Task: estimate the mBEEF result for Ru4FeAl3 in P4/mmm.
Answer: formation energy from the elements -0.65 eV per atom

Q: What does optPBE-vdW give for C<sub>13</sub>H<sub>9</sub>BrN<sub>2</sub>O<sub>2</sub>Se in P2<sub>1</sub>/c, #14 (remark: doubtful: it includes the strain energy of another functional's geometry)?
A: The formation energy from the elements is -0.09 eV per atom.

Q: What does PET-MAD-S 1.6 (machine-learned potential) give for Cs2Rb2HgSb2 in R-3m?
A: The formation energy from the elements is -0.58 eV per atom.

Task: estimate the PBEsol result for Fe<sub>5</sub>Te<sub>4</sub> in I4/m, #87.
Answer: formation energy from the elements -0.04 eV per atom